1. initially bare monoclinic WO3(001), after adsorbing 1.8 HCl per nm², 1.08 nm² cell: r2SCAN+rVV10 (remark: from a provisional projection) mean H-O ICOHP (added H bonded to 1 O) -9.16 eV, mean H-O bond order ICOBI (added H bonded to 1 O) 0.74